Within HSE06-D3(BJ)//r2SCAN+rVV10, the reaction Si3H8(g) + H* → Si2H5* + SiH4(g) (exchange with a surface group; the molecule's Si atom gives one of its own H atoms to the leaving group, and takes the surface's) at a surface Ge atom on Ge(111):H (cell cross-section 1.25 nm² parallel to the surface) (remark: not checked against measurements) is found to have an adsorption energy before reaction (negative if bound) of -0.50 eV, a reaction energy (from the separated reactants to the separated products) of -0.65 eV, a reaction energy (from the separated reactants to the adsorbed products, before desorption) of -0.92 eV and a desorption energy of the gaseous product of 0.27 eV. Within rev-vdW-DF2, the reaction MoO2F* → MoO2* + F* on Mo(321) is found to have a Mo-F distance in the transition state (breaking bond) of 2.58 Å, a magnitude of the transition state's imaginary frequency (rigid slab) of 152 cm-1, a net Bader charge on the adsorbate in the transition state of -2.13 e and a zero-point correction to the forward barrier of -0.02 eV. Within rev-vdW-DF2, ring-C6 adsorbed on Al/Co-terminated CoAl(110) (ring-C6: a ring of bare carbon atoms) is found to have a net Bader charge on the adsorbate of -2.79 e, a work function change on adsorption (one adsorbate per 0.91 nm²) of -0.13 eV and a highest harmonic wavenumber of the adsorbate of 1268 cm-1. Within HSE06, a substitutional P impurity at the Zn site (P_Zn) in zinc-blende ZnSe (space group F-43m) is found to have a distance from the P atom to its nearest neighbour, Se (charge 0) of 2.40 Å, a displacement of the P atom from the lattice site (charge 0) of 0.84 Å, a distance from the P atom to its nearest neighbour, Zn (charge -1) of 2.38 Å and a displacement of the P atom from the lattice site (charge -1) of 0.88 Å. A substitutional C impurity at the In site (C_In) in zinc-blende indium monophosphide (space group F-43m) (N_defect = 1e20 cm^-3, charge state +1, free-carrier scattering omitted) was studied in r2SCAN + T-matrix and Boltzmann transport (remark: this method missed its lab check on dopants that give free carriers; the defect's scattering is probably a little low), where its reduction of the lattice thermal conductivity at 300 K equals 61 % and its added thermal resistivity at 300 K equals 25 m K/kW. the gas-phase dissociative ionization e⁻ + InMe(NMe3) → In(NMe3)⁺ + CH3 + 2 e⁻ was studied in r2SCAN-D4//ωB97X-D3(BJ) (remark: not checked against measurements), where its thermochemical threshold energy at 0 K equals 6.94 eV. the gas-phase reaction CH3CH2I → C2H5 + I was studied in optB88-vdW//PBE0-D3(BJ), where its reaction enthalpy at 298 K equals 227.0 kJ/mol. Within ωB97M-V//ωB97X-D3(BJ), gaseous Ir(acac)⁻ (quartet, anion of: (acetylacetonato)iridium) (remark: a ground state's spin is unsure) is found to have an electronic energy of the doublet relative to the quartet of 0.14 eV.